First-principles data

formula; functional; remark; H(TS) − H(separated reactants) at 298 K on the singlet (S = 0) surface [kJ mol⁻¹]
silyl-transfer reaction MoOF4 + SiH2Cl2 → MoO(SiHCl2)F3 + HF in the gas phase; r²SCAN-D4//ωB97X-D3(BJ) (ωB97X-V for some structures); not checked against measurements; 180.7